| Formula | Case | Method | Remark | Log10 of the net rate per site in s⁻¹, ignoring competing reactions (150 °C) | Log10 of the net rate per site in s⁻¹, ignoring competing reactions (250 °C) | Log10 of the net rate per site in s⁻¹, ignoring competing reactions (350 °C) | Log10 of the net rate per site in s⁻¹, ignoring competing reactions (450 °C) |
|---|---|---|---|---|---|---|---|
| amorphous SiO$_2$ surface bearing 4.1 OH groups per nm² | reaction O-H* + RuCp2 → O-Ru(C5H5)* + CpH (RuCp2 = bis(cyclopentadienyl)ruthenium), in-plane cell area 1.45 nm², pressure of the gas 10 Pa | transition-state theory on rev-vdW-DF2//r²SCAN+rVV10 | this method missed its lab check on sticking probabilities; includes a surface proton's move; one patch of a glass that a learned potential made; the adsorbed and transition states count from slightly different forms of the surface; the reference surface relaxed to a lower form; the slab has a lower form | -13.9 | -10.4 | -8.0 | -6.4 |